First-principles data

Within DFT-r2SCAN, LiSi2BO6 [Ibam, #72] is found to have an electron mass (along b) of 0.54 m_e, an electron mass (along c) of 0.57 m_e and an electron mass (along a) of 0.62 m_e.
Within DFT-r2SCAN, K2CuP2O7 [Pnma] is found to have an electron mass (along b) of 4.7 m_e.